Zr<sub>2</sub>Nb<sub>3</sub>N<sub>5</sub> (zirconium niobium nitride) (No. 139) by AM05 → density of states within about 0.2 eV of the Fermi energy 0.403 states/eV per atom
WTe<sub>2</sub> (tungsten telluride), 2D sheet by DFT-PBEsol → density of states within about 0.2 eV of the Fermi energy 0.168 states/eV per atom